ferroelectric orthorhombic zirconium(IV) oxide, Ir_Zr
functional: hybrid DFT (HSE06)
zero-phonon energy for electron capture at a centre of charge 0: 2.89 eV
Franck–Condon relaxation energy on electron trapping by the 0 charge state: 0.94 eV
average phonon energy for electron capture in charge state 0: 74 meV
lower bound on the HR factor for electron capture at charge 0: 12.7
classical CC-diagram barrier to nonradiative electron trapping by a defect of charge 0: 1.01 eV
PL peak position for radiative electron capture by the 0 charge state: 1.95 eV